Calculated properties

| Formula | Case | Method | Remark | Energy of the transition state less that on the clean surface, both relative to the gas [eV] |
|---|---|---|---|---|
| reaction Ru(CH2CHCHCH2)(PhEt)* + O* → Ru(CH2CHCHCH)(PhEt)* + OH* on Ru(0001) precovered with 7.5 O per nm² | 1.59 nm² cell, PhEt: ethylbenzene | rev-vdW-DF2 | this method missed its lab check on clean surfaces' barriers; the barrier may be far too high, as the path may not begin at the reactant's lowest pose; the clean surface's cell may differ in width | 2.02 |
| reaction MoCp2Cl2* → MoCpCl2* + (Cp)* on Mo(110) precovered with 9.1 NH per nm² | 1.75 nm² surface supercell | RPBE//rev-vdW-DF2 | the layer has a lower arrangement that the search missed; the layer rearranges into a higher form than its reference, and a lower one may exist; the clean surface's value is doubtful; the clean surface was searched harder than the layer; only an estimate, as no saddle converged; it binds differently on the clean surface | 2.38 |
| reaction Rh(acac)(cod)* → Rh(cod)* + acac* on Rh(211) precovered with 11.2 B per nm² | 1.78 nm² cell, acac: acetylacetonate, cod: 1,5-cyclooctadiene | rev-vdW-DF2 | this method missed its lab check on clean surfaces' barriers; the clean surface was searched harder than the layer; it binds differently on the clean surface | 0.63 |